{"compound": "iPrOH adsorbed on amorphous HfO2 with 6.7 OH per nm²", "system": "coverage 0.84 per nm², intact", "method": "ωB97M-V//r2SCAN+rVV10", "remark": "not checked against measurements; one small patch, and a learned potential made the glass", "adsorption energy, defined as E(adsorbate/surface) − E(surface) − E(free adsorbate) [eV]": -1.32}
{"compound": "MoF6/(2×1)-O/Mo(110) with half a monolayer of threefold-site O", "system": "coverage 0.89 per nm², intact", "method": "rev-vdW-DF2", "remark": "not checked against measurements; partly dissociated, with a bond stretched by over 18%; at best metastable, as a reacted form is lower in r2SCAN+rVV10; a bond of the surface opens", "adsorption energy, defined as E(adsorbate/surface) − E(surface) − E(free adsorbate) [eV]": -1.35}
{"compound": "capture of a free electron by vapor-phase Ge(GeH3)Cl3 with dissociation to GeCl3⁻ + GeH3", "method": "PBE0-D3(BJ)//ωB97X-D3(BJ)", "remark": "not checked against measurements", "thermochemical onset at 0 K [eV]": -0.91}
{"compound": "single Rh adatom at a B-type step on Rh(111) with 50% Zn in the edge row, at every other site", "method": "RPBE", "remark": "the same calculation in r2SCAN+rVV10 missed its lab check on barriers; the adatom is metastable, as it's lower once it enters or rearranges the surface; the added element's arrangement is assumed", "E_d on the upper terrace (hop mechanism) [eV]": 0.179, "hopping activation energy along the base of the step [eV]": 0.538, "E_a for step descent by hopping (initial state at the upper step edge) [eV]": 0.815, "Ehrlich–Schwöbel barrier via hopping (saddle-point energy at the step minus that on the terrace) [eV]": 0.616, "push-out barrier for step descent, from the upper edge [eV]": 0.286, "Ehrlich-Schwoebel (ES) barrier, exchange mechanism, as descent saddle minus terrace saddle [eV]": 0.088}
{"compound": "amorphous In-Zn-O with In:Zn = 2:1", "system": "In atom (bonded to 5 O; 2.54 Å from the defect) at an O vacancy holding two H (charge +2; as one H on metal and a hydroxyl; the missing O was bonded to 4 In; nearest metals In at 2.1 Å, In at 2.2 Å, In at 2.7 Å, In at 3.1 Å and In at 3.5 Å)", "method": "HSE06 on r2SCAN geometries", "remark": "such values missed their lab check, which had only other elements; a learned potential made the glass", "QCC C_Q for In-115 [MHz]": -373}
{"compound": "dissociative ionization of gaseous CHF2OCH3 to CHF2⁺ + OCH3 + 2e⁻ by electron impact", "system": "parent molecule: difluoromethyl methyl ether", "method": "ωB97M-V//ωB97X-D3(BJ)", "thermochemical onset at 0 K [eV]": 12.87}
{"compound": "[TiO(H2O)5]²⁺(aq) + H4SiO4(aq) ⇌ [Ti(H3SiO4)(OH)(H2O)4]²⁺(aq) + H2O", "system": "ligand, in any protonation state: silicate", "method": "r2SCAN-D4/SMD//B3LYP-D4 with no outer waters", "remark": "not checked against measurements, and ωB97M-V/SMD's mean absolute error on binding constants is 8.1 log units", "decimal logarithm of the equilibrium constant K at 25 °C": 1.9}
{"compound": "F-terminated m-ZrO2(-111) (18.0 F nm⁻²)", "system": "reaction Zr* + THF(g) → Zr(THF)* at a top Zr atom (originally bonded to already come out onto the surface, 6.4 Å from its site, and has 6 F), in a rebuilt form of the surface, 1.33 nm² cell", "method": "HSE06-D3(BJ)//r2SCAN+rVV10", "remark": "not checked against measurements; includes a rearrangement of the surface; the surface has many rebuilt forms, and lower ones may exist; the surface is metastable, as it has a lower form", "energy of reaction for ligand uptake [eV]": -1.58}
{"compound": "third transition state in the aqueous cleavage of the Ge-Ge bond of GeH2F-GeH3 (a cluster model of germanium) by HF2⁻", "system": "3 further explicit waters, etchant at 1 mol/L, associative path; at this point: H transfer", "method": "B3LYP-D4/C-PCM", "r(Ge–Ge_leaving) [Å]": 4.554, "magnitude of the imaginary vibrational frequency [1/cm]": 730}
{"compound": "dimethylamine adsorbed on an adsorbate-free Ru(0001) surface", "system": "coverage 0.99 per nm², intact", "method": "RPA@PBEsol//r2SCAN+rVV10", "remark": "this method missed its lab check", "adsorption energy, defined as E(adsorbate/surface) − E(surface) − E(free adsorbate) [eV]": -1.30}
{"compound": "wurtzite-structure AlN with 33.3% of its cation sites occupied by In", "system": "stress-free, one quasi-random Al32In16N48 cell, uniform polarization reversal through the layered hexagonal structure", "method": "HSE06 on r2SCAN+rVV10 geometries", "remark": "not checked against measurements", "polarization reversal barrier [meV per formula unit]": 350.5}
{"compound": "Cu", "space_group": "Fm-3m", "system": "pair of hydrogen and oxygen interstitials, 108-site supercell, 3.60 Å apart, sharing 1 host neighbour, H beside 6 Cu, O beside 6 Cu", "method": "r2SCAN", "relaxation volume difference ΔΩ_rel (pair minus sum of isolated defects) [Å3]": -0.2, "largest displacement among the host lattice atoms [Å]": 0.20, "H Bader charge [e]": -0.26, "nearest H–Cu separation [Å]": 1.67, "O Bader charge [e]": -1.14, "nearest O–Cu separation [Å]": 1.93}
{"compound": "HgCd2", "space_group": "I4/mmm", "system": "r2SCAN structure", "method": "LAK + Boltzmann transport with a constant mean free path", "remark": "the same calculation in r2SCAN missed its lab check; the mean Hall coefficient's sign depends on the scattering that is assumed", "295 K ordinary Hall coeff. (low field, B along a, − for electrons, + for holes) [×10⁻¹⁰ m³/C]": 0.884, "R_H (ordinary, B → 0, B ∥ c, T = 295 K, negative if electron-like) [×10⁻¹⁰ m³/C]": -0.297, "direction-averaged ordinary low-field Hall coefficient R_H at 295 K (negative for electrons) [×10⁻¹⁰ m³/C]": 0.490}
{"compound": "substitutional Cl on the O site in amorphous In-Ga-O (In:Ga = 3:1)", "system": "mean over sites, Fermi level at the conduction band minimum, against ½Cl2 and ½O2", "method": "DD-PBE0", "remark": "a learned potential made the glass; not checked against measurements; some sites trap no further electrons", "charged-state formation energy (q = +1) [eV]": 2.37}
{"compound": "4H-SiC", "system": "Al–O complex (Al_Si–O_i), 4H polytype, charge -1, Cs symmetry, atom: the defect's O, with 1 C, 1 Si and 1 Al as neighbours", "method": "r2SCAN", "highest single-atom vibrational wavenumber with all other atoms frozen [1/cm]": 1059, "single-atom vibrational frequency along the axis of intermediate stiffness with all other atoms frozen [1/cm]": 495, "Einstein wavenumber along the softest principal axis (all other atoms fixed) [1/cm]": 217}
{"compound": "N on O's site in amorphous InGaZnO4 of low density (5.53 g/cm³)", "system": "at an O site originally bonded to Ga at 1.86 Å, Zn at 1.94 Å, In at 2.32 Å, In at 2.40 Å, Fermi level at the conduction band minimum, against ½N2 and ½O2", "method": "HSE06 (relaxed in HSE06)", "remark": "a learned potential made the glass; not checked against measurements, and a related check on crystals missed; one site in one model", "charged-state formation energy (q = 0) [eV]": 4.95, "charged-state formation energy (q = -1) [eV]": 3.83}